Computed values

Calculations on a neutral Ga vacancy (next to 1 As and 3 Sb) in In5Ga2AsSb6 (Cm) (42-atom cell, from the pure elements) with r2SCAN+D3(BJ) (remark: doubtful) yield an E_form of 2.85 eV.
Calculations on a neutral Sn-on-Fe antisite in Fe3Sn7 (Im-3m) (40-atom cell, Fe-rich) with PBEsol yield an E_form of 0.79 eV.
With PBEsol, we obtain for a neutral V_Ag center in Ag1 F2 H1 (R-3m) (32-atom cell, from the pure elements) an E_form of 0.19 eV.
With HSE06, we obtain for a neutral Rh_Zn center in Pt2 Rh1 Zn4 (I4/mmm) (28-atom cell, from the pure elements) (remark: doubtful: it includes the strain energy of another functional's geometry) an E_form of 1.73 eV.
Calculations on a neutral V_Ba center (site 2 of 2) in Ba3 Ca1 Ir2 O9 (P-3m1) (30-atom cell, from the pure elements) with PBEsol (remark: doubtful) yield an E_form of 6.63 eV.
Calculations on a neutral Li_Si center in Li1 Ni1 Sc1 Si1 (F-43m) (32-atom cell, from the pure elements) with MS2 (remark: doubtful: it includes the strain energy of another functional's geometry) yield an E_form of 3.10 eV.
With r2SCAN, we obtain for a neutral Vac_V center (site 1 of 2) in V2 W1 (P6_3/mmc) (36-atom cell, V-rich) an E_form of 2.15 eV.
With rVV10, we obtain for a neutral V_Hf center in Al4 Hf1 Zr1 (F-43m) (24-atom cell, from the pure elements) (remark: doubtful: it includes the strain energy of another functional's geometry) an E_form of 2.54 eV.